Calculations on antisite In on the P sublattice in zinc-blende indium phosphide (charge +1, spin 3/2, about Td symmetry, nucleus: P with 4 In at 2.54 to 2.56 Å, 4.24 Å from the atom with the most spin, mean of 12 alike) with DD-PBE0 on HSE06 geometries yield a net spin on the atom (in its Voronoi cell) of 0.065 electrons.
With DFT-HSE06, we obtain for substitutional Be in silicon-I (charge -1, spin 1/2, about Cs symmetry, nucleus: Si with 1 Be at 2.21 Å and 3 Si at 2.35 to 2.38 Å, 3.64 Å from the atom with the most spin, mean of 2 alike) (remark: probably depends on the cell's size) a net spin on the atom (in its Voronoi cell) of 0.030 electrons, a net s spin on the atom (in its PAW sphere) of 0.002 electrons, a net p spin on the atom (in its PAW sphere) of 0.012 electrons and a net d spin on the atom (in its PAW sphere) of 0.002 electrons.
With r2SCAN on HSE06 geometries, we obtain for Al on Y's site next to Si on Y's site in cubic Y2O3 (Ia-3) (charge 0, spin 1/2, on the Y site with 6 O at a mean 2.28 Å and the Y site with 6 O at a mean 2.28 Å, about C1 symmetry, nucleus: Y with 6 O at 2.20 to 2.72 Å, with the most spin) (remark: this charge is never the stable one) a net spin on the atom (in its Voronoi cell) of 0.241 electrons.
Calculations on a pair made of an O vacancy and P substituting for Si in hafnon (hafnium silicate) (charge 0, spin 1/2, about Cs symmetry, nucleus: Si with 4 O at 1.63 Å, 7.21 Å from the atom with the most spin) with r2SCAN on HSE06 geometries (remark: this charge is never the stable one) yield a net spin on the atom (in its Voronoi cell) of 0.003 electrons.
Calculations on Hg substituting for Si in 4H-silicon carbide (4H polytype, charge 0, spin 1, on the hexagonal site of Si, about Cs symmetry, nucleus: Si with 4 C at 1.86 to 1.89 Å, 3.8 Å from the atom with the most spin, mean of 2 alike) with PBEsol on HSE06 geometries yield a net spin on the atom (in its Voronoi cell) of 0.016 electrons.
Calculations on a pair made of an O vacancy and Hf substituting for La in A-type lanthanum oxide (charge 0, spin 1/2, on the O site with 4 La at a mean 2.39 Å, about Cs symmetry, nucleus: La with 7 O at 2.37 to 2.88 Å, 3.75 Å from the atom with the most spin, mean of 2 alike) with PBEsol on HSE06 geometries (remark: this charge is never the stable one) yield a net spin on the atom (in its Voronoi cell) of 0.043 electrons.
With DD-PBE0 on HSE06 geometries, we obtain for Y on Hf's site next to Zr on Hf's site in monoclinic HfO2 (P21/c) (charge 0, spin 1/2, about C1 symmetry, nucleus: Hf with 7 O at 2.05 to 2.18 Å, 2.16 Å from the atom with the most spin) a net spin on the atom (in its Voronoi cell) of -0.014 electrons.
With DFT-HSE06, we obtain for Au substituting for Hf in ordered Hf0.5Zr0.5O2 (Pc) (polar orthorhombic phase, Hf and Zr in alternate (001) planes, charge -2, spin 1/2, about C1 symmetry, nucleus: Zr with 7 O at 2.05 to 2.23 Å, 3.44 Å from the atom with the most spin) a net spin on the atom (in its Voronoi cell) of -0.001 electrons.
Calculations on Zr substituting for Ga in cubic gallium phosphide (charge -1, spin 1, about Td symmetry, nucleus: P with 4 Ga at 2.35 to 2.36 Å, 5.98 Å from the atom with the most spin, mean of 12 alike) with DD-PBE0 on HSE06 geometries (remark: a mean over unlike nuclei or directions) yield a net spin on the atom (in its Voronoi cell) of 0.007 electrons.
With r2SCAN on HSE06 geometries, we obtain for a pair made of S substituting for O and C substituting for O in alpha-quartz silica (P3221) (charge +1, spin 1/2, about C1 symmetry, nucleus: Si with 3 O at 1.61 Å and 1 C at 1.86 Å, 1.86 Å from the atom with the most spin) a net spin on the atom (in its Voronoi cell) of 0.002 electrons.
Calculations on Ge on C's site next to a vacancy of C in C (Fd-3m) (charge +1, spin 1/2, about C2h symmetry, nucleus: Ge with 6 C at 2.02 to 2.04 Å, part of the defect, 2.02 Å from the atom with the most spin) with DFT-HSE06 yield a net spin on the atom (in its Voronoi cell) of -0.014 electrons, a net s spin on the atom (in its PAW sphere) of -0.018 electrons, a net p spin on the atom (in its PAW sphere) of -0.046 electrons and a net d spin on the atom (in its PAW sphere) of 0.054 electrons.
Calculations on substitutional Co in diamond-cubic germanium (Fd-3m) (at the measured lattice, charge -1, spin 1, about C3v symmetry, nucleus: Ge with 4 Ge at 2.45 to 2.47 Å, 3.97 Å from the atom with the most spin, mean of 3 alike) with DD-PBE0 on HSE06 geometries (remark: a mean over unlike nuclei or directions; sensitive to the k-mesh) yield a net spin on the atom (in its Voronoi cell) of 0.003 electrons.
With DD-PBE0 on HSE06 geometries, we obtain for a pair made of an O vacancy and Ti substituting for Zr in monoclinic zirconia (P21/c) (charge +1, spin 1/2, on the O site with 3 Zr at a mean 2.09 Å, about C1 symmetry, nucleus: Zr with 6 O at 2.00 to 2.25 Å, 3.59 Å from the atom with the most spin) a net spin on the atom (in its Voronoi cell) of 0.021 electrons.
With DFT-HSE06, we obtain for Tc on Si's site in zinc-blende SiGe (F-43m) (an ordered alloy, charge 0, spin 1/2, about D2d symmetry, nucleus: Si with 4 Ge at 2.40 Å, 7.84 Å from the atom with the most spin, mean of 4 alike) a net spin on the atom (in its Voronoi cell) of 0.001 electrons.
With PBEsol on HSE06 geometries, we obtain for a pair made of Si substituting for Ga and N substituting for As in zinc-blende gallium arsenide (charge 0, spin 1/2, about Cs symmetry, nucleus: Si with 1 N at 1.83 Å and 3 As at 2.45 to 2.46 Å, part of the defect and with the most spin) (remark: this charge is never the stable one; probably depends on the cell's size) a net spin on the atom (in its Voronoi cell) of 0.075 electrons.
Calculations on Y substituting for Sn in rutile tin dioxide (charge +1, spin 1, about C2v symmetry, nucleus: Sn with 6 O at 2.04 to 2.08 Å, 4.76 Å from the atom with the most spin, mean of 4 alike) with DFT-HSE06 yield a net spin on the atom (in its Voronoi cell) of 0.000 electrons and a net d spin on the atom (in its PAW sphere) of 0.001 electrons.
Calculations on a pair made of P substituting for Si and F substituting for O in sinoite (disilicon dinitride oxide) (charge -1, spin 1/2, about C1 symmetry, nucleus: Si with 1 O at 1.62 Å, 3 N at 1.71 to 1.74 Å and 1 P at 2.49 Å, 2.49 Å from the atom with the most spin) with DFT-HSE06 (remark: this charge is never the stable one) yield a net spin on the atom (in its Voronoi cell) of 0.088 electrons, a net p spin on the atom (in its PAW sphere) of 0.015 electrons and a net d spin on the atom (in its PAW sphere) of 0.020 electrons.
With r2SCAN on HSE06 geometries, we obtain for Pd substituting for Ti in rutile titanium dioxide (charge -1, spin 1/2, about D2h symmetry, nucleus: Pd with 6 O at 2.02 to 2.11 Å, part of the defect and with the most spin) a net spin on the atom (in its Voronoi cell) of 0.580 electrons.
With DFT-HSE06, we obtain for an Ir interstitial defect in wurtzite gallium nitride (P63mc) (charge 0, spin 1/2, about Cs symmetry, nucleus: Ga with 4 N at 1.91 to 2.06 Å and 1 Ir at 2.43 Å, 2.43 Å from the atom with the most spin, mean of 2 alike) a net spin on the atom (in its Voronoi cell) of 0.010 electrons, a net s spin on the atom (in its PAW sphere) of -0.005 electrons, a net p spin on the atom (in its PAW sphere) of -0.006 electrons and a net d spin on the atom (in its PAW sphere) of 0.014 electrons.
With DFT-HSE06, we obtain for a pair made of Si substituting for Ge and As substituting for Ge in rutile germanium dioxide (charge 0, spin 1/2, about C2v symmetry, nucleus: Ge with 6 O at 1.87 to 1.92 Å, 2.93 Å from the atom with the most spin) (remark: this charge is never the stable one) a net spin on the atom (in its Voronoi cell) of 0.007 electrons, a net s spin on the atom (in its PAW sphere) of 0.006 electrons, a net p spin on the atom (in its PAW sphere) of -0.001 electrons and a net d spin on the atom (in its PAW sphere) of 0.002 electrons.
Calculations on Ir substituting for Ti in tetragonal strontium titanate (charge +1, spin 1, about C1 symmetry, nucleus: Ir with 6 O at 1.88 to 1.98 Å, part of the defect and with the most spin) with DD-PBE0 on HSE06 geometries (remark: some of the distortion may be the host's own) yield a net spin on the atom (in its Voronoi cell) of 1.127 electrons.